Computed values

With r2SCAN meta-GGA, we obtain for LuAlF6 (Imma) a density of 3.55 g/cm³, an energy above competing phases of 62 meV/atom and a cohesive energy of 5.72 eV/atom.
With r2SCAN meta-GGA, we obtain for orthorhombic IrNiTa (Imm2) a shear modulus of 88 GPa and a Young's modulus of 238 GPa.
Calculations on antiperovskite La3AlN (Pm-3m) with r2SCAN meta-GGA yield a density of 5.73 g/cm³, an energy above competing phases of -80 meV/atom, a cohesive energy of 4.92 eV/atom and a states at Fermi level of 0.46 per eV per atom.
Calculations on hexagonal GaNiZr (P$\bar{6}$2m) with r2SCAN meta-GGA yield an energy of formation of -0.7 eV/atom.
With r²SCAN+U fit to orders, mean field, we obtain for cubic Cl$_{3}$NiTl (Pm$\bar{3}$m) (transition: Néel) a mean-field Néel temperature by the fit to orders of 485 K.
With r²SCAN+rVV10 with independent particles and HSE06's gap, at long wavelengths, we obtain for RbNi(SeH)Se (P21/m) (gap: HSE06, wavelength: 510, thickness: 500) a long-wave refractive index by independent particles of 2.25 and a long-wave birefringence by independent particles of 0.429.
With HSE06 hybrid DFT, we obtain for ideal beta-cristobalite beryllium fluoride a net moment of 0.0 μB/atom.
With r2SCAN meta-GGA, we obtain for Sr3BiI3 (R-3c) an energy of formation of -1.6 eV/atom.
Calculations on orthorhombic lithium manganese(III) oxide with r²SCAN+U+rVV10 yield a computed least direct gap of 1.92 eV.
Calculations on Zr3P (Pnma) with r2SCAN meta-GGA yield a density of 6.35 g/cm³, an energy above competing phases of 19 meV/atom, a cohesive energy of 6.04 eV/atom and a states at Fermi level of 0.81 per eV per atom.
Calculations on trigonal GeNaNpO$_{6}$ (P312) with r2SCAN meta-GGA yield an energy above competing phases of 213 meV/atom.
Calculations on cubic CPtV$_{3}$ (Pm$\bar{3}$m) with r2SCAN meta-GGA yield a largest atomic moment of 0.74 μB, a magnetisation of 0.00 T, a size of the spin polarisation at Fermi level of 0.0 % and a lead of parallel spins over the best other order of -14 meV per magnetic atom.
Calculations on KTlH2S2 (I4/m) with r2SCAN meta-GGA yield a density of 4.05 g/cm³, an energy above competing phases of 7 meV/atom and a cohesive energy of 2.85 eV/atom.
Calculations on triclinic In$_{11}$P$_{25}$Sn$_{7}$Zn$_{7}$ (P1) with HSE06, on r²SCAN's cells yield a HSE06 gap's slope with the logarithm of the volume of -5.65 eV and a HSE06 gap's slope with pressure of 79.5 meV per GPa.
With r²SCAN+U, we obtain for rhombohedral Ca$_{4}$FeO$_{5}$ (R$\bar{3}$m) a largest atomic moment of 3.56 μB.
Calculations on monoclinic Co$_{2}$MnO$_{4}$Zn (Pm) with r²SCAN+U+rVV10 yield a gain of a spin spiral over the lowest collinear order of 2.9 meV per magnetic atom, a twist of the spin spiral of 270 ° per nm, a period of the spin spiral of 13 Å and an angle from collinear of the spiral's nearest spins that turn of 88 °.
Calculations on HfNi4P2 (P42/mnm) with r2SCAN meta-GGA yield a density of 9.46 g/cm³, an energy above competing phases of -20 meV/atom, a cohesive energy of 5.34 eV/atom and a states at Fermi level of 0.77 per eV per atom.
With r²SCAN+rVV10, we obtain for BaSr2Br6 (I4/mmm) an energy of formation of -2.4 eV/atom.
With HSE06 hybrid DFT, we obtain for tetragonal Cr$_{2}$F$_{12}$Rb$_{4}$Sc (I4$_{1}$md) a computed band gap of 3.8 eV.
Calculations on triclinic Br$_{6}$Nb$_{2}$Ti (P$\bar{1}$) with r²SCAN+D4 yield an energy of formation of -1.1 eV/atom.
With HSE06 hybrid DFT, we obtain for monoclinic Ag$_{2}$O$_{13}$S$_{4}$ (C2) a computed band gap of 5.0 eV.
With r²SCAN+rVV10, we obtain for GdCBr (C2/m) a density of 6.25 g/cm³, an energy above competing phases of -25 meV/atom, a cohesive energy of 5.76 eV/atom and a states at Fermi level of 0.28 per eV per atom.
With r²SCAN+rVV10, we obtain for hexagonal Cl$_{3}$RbTi (P6$_{3}$/mmc) a net moment of 0.0 μB/atom.
Calculations on tetragonal Cl$_{4}$Cs$_{2}$F$_{2}$Ru (I4/mmm) with r²SCAN+rVV10 (remark: the magnetic order is undecided) yield a largest atomic moment of 1.14 μB, a magnetisation of 0.00 T and a lead of parallel spins over the best other order of -1 meV per magnetic atom.